Computed values

Formula & System & Theory & Remark & log10 of the unblocked reaction probability per gas-surface encounter at 300 °C (no blocking by the layer) \\
\hline
elementary step HCOOH* → HCOO* + H* on EtCp-covered Ru(0001) (1.3 EtCp nm⁻²) & 1.59 nm² surface supercell & harmonic transition-state theory on r²SCAN+rVV10//rev-vdW-DF2 & the same calculation in rev-vdW-DF2 missed its lab check on clean surfaces' barriers; any barrier to entering the layer is left out & 0.0 \\
MoF$_6$* → MoF$_5$* + F* on Mo(110) already carrying 5.3 × 10¹⁴ H adatoms/cm² & 1.12 nm² surface supercell & harmonic transition-state theory on RPBE//rev-vdW-DF2 & any barrier to entering the layer is left out; DFT didn't follow the whole path; the saddle is mainly another motion than the bond's breaking; may be too fast, as any rise to the separated fragments isn't counted; further bonds break past the saddle & 0.0 \\